PBEsol gives Na2N3Br (#127) (remark: doubtful) a hole effective mass (harmonic mean over directions) of 1.308 mₑ.